We ran transition-state theory on optB88-vdW//r²SCAN+rVV10 (no better than guessing on published processes) on the initial uptake of tetrakis(dimethylamido)molybdenum with no inhibitor on Mo(110) (bare) against a-Si3N4 terminated by NH2 at 4.3 per nm² and NH at 4.3 per nm² (P_prec = 10 Pa) (remark: r2SCAN+rVV10 missed its lab check on sticking probabilities; first steps on ideal surfaces, not a film's selectivity; one patch of a glass that a learned potential made; the reference surface relaxed to a lower form; the slab has a lower form; this approach missed its lab check on selectivity; uptake on Mo(110) may be too high) and found that its log10 of the relative uptake rate on Mo(110) versus Si3N4 at 150 °C is 3.6, its log10 of the relative uptake rate on Mo(110) versus Si3N4 at 250 °C is 4.2 and its log10 of the relative uptake rate on Mo(110) versus Si3N4 at 350 °C is 4.6.